{"formula": "Ge₅Si₃", "sg": "No. 25", "case": "-0.75% biaxial strain in the (100) plane", "xc": "GFN1-xTB (tight binding)", "remark": "doubtful: the gap is so narrow that the bands may be crossed or inverted", "calculated E_g^dir [eV]": 0.214}